| formula | symmetry | system | theory | remark | defect formation energy [eV] |
|---|---|---|---|---|---|
| trigonal Ca3Ag3AsP2 | P3 | neutral Ca vacancy defect, 27-atom cell, from the pure elements | DFT-PBE | doubtful: it includes the strain energy of another functional's geometry | 3.47 |
| cubic Hf3GeO8 | P-43m | neutral Hf vacancy defect, 24-atom cell, from the pure elements | DFT-PBE | - | 16.48 |
| GaS | - | neutral antisite S on the Ga sublattice in a sheet, 36-atom cell, Ga-rich | DFT-PBE | - | 4.39 |
| monoclinic Pb6S5Se | P2/m | neutral S vacancy defect (site 3 of 3), 24-atom cell, from the pure elements | DFT (LDA) | - | 2.38 |
| tetragonal AlBN2 | P-4m2 | neutral Al vacancy defect, 32-atom cell, from the pure elements | DFT-PBE | - | 6.48 |
| CaZn5O6 | P3m1 | neutral Zn vacancy (site 4 of 5), 36-atom cell, from the pure elements | PBEsol+D3(BJ) | doubtful: it includes the strain energy of another functional's geometry | 6.31 |
| cubic MoOSe | P2_13 | neutral antisite Mo on the Se sublattice, 24-atom cell, from the pure elements | DFT-PBEsol | - | 2.29 |
| hexagonal VTaSe4 | P-6m2 | neutral Se vacancy defect (next to 3 V), 24-atom cell, from the pure elements | PBE+D3(BJ) | - | 2.09 |
| hexagonal ordered W0.5Mo0.5SSe | P-6m2 | neutral antisite Mo on the Se sublattice, 24-atom cell, from the pure elements | DFT (LDA) | doubtful: it includes the strain energy of another functional's geometry | 5.15 |
| orthorhombic CuHfTiSb3 | Pmm2 | neutral antisite Hf on the Ti sublattice, 24-atom cell, from the pure elements | SevenNet-0 (machine-learned potential) | - | 0.08 |
| α-quartz SiO2 | P3221 | neutral Si vacancy, 27-atom cell, O-rich | r2SCAN+D3(BJ)-ATM | doubtful: it includes the strain energy of another functional's geometry | 7.83 |
| cubic Ta2Si | Fm-3m | neutral Si vacancy defect, 24-atom cell, Si-rich | DFT-PBE | - | 2.47 |
| orthorhombic ordered In0.5Al0.5N | Pmc2_1 | neutral In vacancy defect, 32-atom cell, from the pure elements | MACE-MPA-0+D3(BJ) (machine-learned potential) | - | 5.91 |
| monoclinic ordered TiGe0.5Si1.5 | C2 | neutral antisite Si on the Ti sublattice (next to 3 Ge and 7 Si), 36-atom cell, from the pure elements | DFT-r2SCAN | doubtful: it includes the strain energy of another functional's geometry | 4.72 |
| tetragonal WRuO4 | P-42_1m | neutral O vacancy defect (next to 1 Ru and 2 W), 24-atom cell, from the pure elements | DFT-PBEsol | - | 4.68 |
| Ge3Si3N8 | Pm | neutral N vacancy (site 7 of 8), 28-atom cell, from the pure elements | DFT-PBEsol | doubtful | 2.53 |
| rhombohedral TiTaCN | R3m | neutral Ti vacancy defect, 28-atom cell, from the pure elements | PET-OMat-S (machine-learned potential) | - | 3.93 |
| monoclinic Sb2S3 | C2/m | neutral Sb vacancy defect (5-fold site), 30-atom cell, Sb-rich | PBE+D3 | doubtful: it includes the strain energy of another functional's geometry | 1.59 |
| MgGeCS | Pmm2 | neutral Ge vacancy, 32-atom cell, from the pure elements | PET-OMat-S (machine-learned potential) | - | 4.83 |
| orthorhombic RuB2 | Pmmn | neutral C interstitial defect, 24-atom cell, B-rich | LAK | doubtful: it includes the strain energy of another functional's geometry | 5.95 |
| tetragonal HfO2 | - | neutral Hf vacancy defect, 24-atom cell, Hf-rich | MACE-MPA-0 (machine-learned potential) | - | 16.27 |
| tetragonal Ba2FeNbO6 | P4/mmm | neutral Ba vacancy defect, 30-atom cell, from the pure elements | DFT-PBEsol | not the ground state | 6.44 |
| B2 TiZn | Pm-3m | neutral Ti vacancy defect, 32-atom cell, Zn-rich | DFT-PBEsol | - | 1.62 |
| BiInSe3 | - | neutral In vacancy defect in a sheet, 20-atom cell, from the pure elements | MACE-MPA-0 (machine-learned potential) | - | 3.16 |